According to r2SCAN+rVV10, a surface O atom (bonded to 3 Zr, and to Hf of the adsorbate; 0.7 Å below the adsorbate-free surface's top heavy atom) beside intact adsorbed HfCp2Cl2 on (-111)-oriented monoclinic ZrO2 after surface hydroxylation (4.5 × 10¹⁴ OH/cm² in bridging sites) (adsorbed at an areal density of 0.75/nm²) (remark: partly dissociated, with a bond stretched by over 18%; at best metastable, as a reacted form is lower; a bond of the surface opens) has a d_min(O–Zr) of 2.23 angstrom, an O-Zr bond length (max) of 2.46 angstrom and an interatomic distance of the O-Hf bond (substrate to adsorbate) of 2.23 angstrom.